First-principles data

TiPt₃Si₃Ge (space group No. 6) was studied in PBE, where its energy of formation equals -0.58 eV per atom.
GaInO₃ (space group No. 167) was studied in SevenNet-0 (machine-learned potential), where its energy of formation equals -1.61 eV per atom.